First-principles data

r²SCAN+rVV10 predicts that CsTaSiS5 (P-1) has a volume of 25.4 Å³ per atom.
r2SCAN meta-GGA predicts that AuAg5Pd12 (C2/m) has a volume of 15.7 Å³ per atom.